[PBEsol] Mo₂Zr₂CN in P2/m: heat of formation = -0.7 eV atom⁻¹
[LDA] PtTiSSe₃ in P3m1 (remark: doubtful: it includes the strain energy of another functional's geometry): heat of formation = -0.8 eV atom⁻¹
[PET-MAD-S 1.6+D3(BJ) (machine-learned potential)] YLiCl₄ in C2/m: heat of formation = -2.5 eV atom⁻¹
[PBEsol] Y2CS in P63/mmc: heat of formation = -1.3 eV atom⁻¹